Computed values

hydroxylated monoclinic HfO2(-111), with 2.3 terminal OH and 2.3 bridging OH per nm², after replacing 0.8 OH per nm² by Cl, 1.31 nm² cell by RPBE//r2SCAN+rVV10 => change in vacuum level on surface modification, aligned to the potential in the slab interior -0.19 eV
initially clean (10-10) surface of AlN after 4.3 N per nm² have each been replaced by 3 F, surface unit cell of 0.93 nm² by HSE06//r2SCAN+rVV10 (remark: a rebuilt layer, which a real surface needn't reach) => change in vacuum level on surface modification, aligned to the potential in the slab interior 2.35 eV
mixed H/Br-terminated Si(100)-(2×1), made from the one-H-per-dimer-atom surface by replacing 5.1 H per nm² with Br, surface unit cell of 1.18 nm² by HSE06//r2SCAN+rVV10 (remark: r2SCAN+rVV10 missed its lab check on level shifts) => change in vacuum level on surface modification, aligned to the potential in the slab interior 0.81 eV